Computed values

We ran GGA-PBE on Mn₂O₄Sr (C2/c) (+1.5% [100] uniaxial strain) and found that its a is 8.625 Å, its unit-cell parameter b is 9.830 Å, its c-axis lattice parameter is 6.057 Å, its crystal density is 4.864 g/cm3, its mean nearest-neighbour distance is 1.983 Å and its min. Mn–1NN distance is 1.886 Å.
When CsCl-type AuZn is calculated with GGA-PBEsol, the E_form is -0.22 eV per atom. Measurements on it find a formation enthalpy of -46.1 kJ/mol (298 K).